monoclinic CoMnP4 [P2/m, #10]; LDA (VWN); density of states within about 0.4 eV of the Fermi level: 0.432 states/eV per atom; largest spin moment on one atom: 0.000 μB